formula; symmetry; system; method; remark; isotropic ¹⁷⁷Hf hyperfine coupling a [MHz]; axial ¹⁷⁷Hf hyperfine coupling b (A∥ = a + 2b) [MHz]
monoclinic hafnia; -; complex of La substituting for Hf and Ta substituting for Hf (La(Hf)–Ta(Hf)), charge +1, spin 1/2, about C1 symmetry, nucleus: Hf with 7 O at 2.02 to 2.49 Å, 2.04 Å from the atom with the most spin; HSE; the isotropic part lacks core polarization; -22.0; -0.96
ordered Hf₀.₅Zr₀.₅O₂; #7; complex of F substituting for O and Mg substituting for Hf (F(O)–Mg(Hf)), polar orthorhombic phase, Hf and Zr in alternate (001) planes, charge 0, spin 1/2, on the O site with 1 Hf and 2 Zr at a mean 2.11 Å, about C1 symmetry, nucleus: Hf with 7 O at 2.02 to 2.26 Å, 2.26 Å from the atom with the most spin; r2SCAN on HSE06 geometries; "this charge is never the stable one; the isotropic part lacks core polarization"; -14.9; -0.47
alpha-Al2O3; R-3c; Hf on Al's site next to La on Al's site, charge +2, spin 1/2, about C1 symmetry, nucleus: Hf with 6 O at 1.99 to 2.08 Å, part of the defect, 5.39 Å from the atom with the most spin; r2SCAN on HSE06 geometries; the isotropic part lacks core polarization; -0.58; 0.03